formula, system, method, remark, +1/0 trap level above the silicon valence band edge [eV], depth of the (+1/0) transition level below the Si conduction band edge [eV], (+1/0) charge transition level above the VBM of amorphous SiO2 [eV], (+1/0) charge transition level below the CBM of amorphous SiO2 [eV]
near-interface H interstitial in SiO2/Si(110), "0.0 Å into the Si from interface 2, bonded to 1 O at charge +1, bonded to 1 Si at charge -1", HSE06, one site in one model; one charge is only metastable; a charge may be bound only by the small cell; its depth differs with its charge; this method missed its lab check, 1.17, -0.04, 4.77, 2.70